* surface-hydroxylated bixbyite-structured Y₂O₃(111) bearing 3.1 bridge-bonded OH per nm², surface Y atom (bonded to 5 O, and to C of the adsorbate; 1.3 Å below the adsorbate-free surface's top heavy atom) beside the adsorbed product of the step OH* + aniline → NHPh* + H2O, coverage 0.52 per nm²: HSE06 ΔSCF on r2SCAN+rVV10 geometries (remark: its lab check passed, but had no case like this; its calibration, in a metal, may not carry over; the product may have lower forms; less sure for a transition metal in a compound) BE(Y 3d5/2) relative to E_vac of the surface prior to adsorption (single-line experimental calibration) 160.18 eV